Computed values

Y₃RhIn₃Sn₂ [P6̄2m] | r²SCAN | In 5p electron count per atom (filled states) 2.2 | EF-referenced center of mass of the occupied In 5p partial DOS -3.46 eV | Sn 5s electron count per atom (filled states) 1.2 | EF-referenced center of mass of the occupied Sn 5s partial DOS -8.19 eV | Sn 5p electron count per atom (filled states) 3.0 | EF-referenced center of mass of the occupied Sn 5p partial DOS -2.96 eV
Eu₆In₂NH [Fm3̄m] | r²SCAN+rVV10 | Eu 5d electron count per atom (filled states) 1.4 | EF-referenced center of mass of the occupied Eu 5d partial DOS -1.90 eV | Eu 4f electron count per atom (filled states) 6.8 | EF-referenced center of mass of the occupied Eu 4f partial DOS -0.37 eV | In 5s electron count per atom (filled states) 1.1 | EF-referenced center of mass of the occupied In 5s partial DOS -5.08 eV
NiPt₃Si₄ [P2₁/m] | r²SCAN | Ni 3d electron count per atom (filled states) 8.9 | EF-referenced center of mass of the occupied Ni 3d partial DOS -2.87 eV | Pt 5d electron count per atom (filled states) 8.9 | EF-referenced center of mass of the occupied Pt 5d partial DOS -5.15 eV | Si 3p electron count per atom (filled states) 2.8 | EF-referenced center of mass of the occupied Si 3p partial DOS -5.12 eV
La₂ScPd₃Sn₄ [P4̄m2] | r²SCAN | Pd 4d electron count per atom (filled states) 9.3 | EF-referenced center of mass of the occupied Pd 4d partial DOS -3.26 eV | Sn 5s electron count per atom (filled states) 1.4 | EF-referenced center of mass of the occupied Sn 5s partial DOS -7.52 eV | Sn 5p electron count per atom (filled states) 2.9 | EF-referenced center of mass of the occupied Sn 5p partial DOS -2.55 eV
MgZr₅Zn₃ [P6₃/mcm] | r²SCAN | Zr 4d electron count per atom (filled states) 3.4 | EF-referenced center of mass of the occupied Zr 4d partial DOS -1.39 eV | Zn 3d electron count per atom (filled states) 9.9 | EF-referenced center of mass of the occupied Zn 3d partial DOS -6.99 eV
C₁₂H₈Br₂GeN₂ [C2/c] | r²SCAN+rVV10 | Ge 4p electron count per atom (filled states) 1.5 | DOS-weighted average of E − E_VBM over occupied Ge 4p states -2.92 eV | C 2p electron count per atom (filled states) 2.6 | DOS-weighted average of E − E_VBM over occupied C 2p states -5.52 eV | Br 4p electron count per atom (filled states) 5.5 | DOS-weighted average of E − E_VBM over occupied Br 4p states -1.26 eV
Lu₂Cu₂O₂SeS [P4mm] | r²SCAN | Lu 5d electron count per atom (filled states) 1.3 | DOS-weighted average of E − E_VBM over occupied Lu 5d states -4.54 eV | Lu 4f electron count per atom (filled states) 14 | DOS-weighted average of E − E_VBM over occupied Lu 4f states -4.28 eV | Cu 3d electron count per atom (filled states) 9.8 | DOS-weighted average of E − E_VBM over occupied Cu 3d states -2.16 eV
RbV₂Br₆ [C2/m] | r²SCAN+U+rVV10 | Rb 4p electron count per atom (filled states) 6.0 | EF-referenced center of mass of the occupied Rb 4p partial DOS -10.70 eV | V 3d electron count per atom (filled states) 3.5 | EF-referenced center of mass of the occupied V 3d partial DOS -1.77 eV | Br 4p electron count per atom (filled states) 5.5 | EF-referenced center of mass of the occupied Br 4p partial DOS -3.05 eV